Simulation summary

Q: What does optB88-vdW//rev-vdW-DF2 give for the surface reaction CH3C(CH)NH2_ads → CH3C(C)NH2_ads + H_ads on single-crystal Rh(111) (remark: the same calculation in rev-vdW-DF2 missed its lab check)?
A: The activation barrier from the adsorbed reactant is 0.47 eV.

Task: estimate the LAK result for zirconium diphosphide [Pnma, no. 62] (relaxed using the r2SCAN functional, b the shortest axis and c the longest).
Answer: product ρλ of resistivity and mean free path (constant mean free path, along a) 38.3 ×10⁻¹⁶ Ω m², product ρλ of resistivity and mean free path (constant mean free path, along b) 48.0 ×10⁻¹⁶ Ω m², product ρλ of resistivity and mean free path (constant mean free path, along c) 96.8 ×10⁻¹⁶ Ω m² and product ρλ of resistivity and mean free path (constant mean free path, from the conductivity's mean over directions) 52.4 ×10⁻¹⁶ Ω m²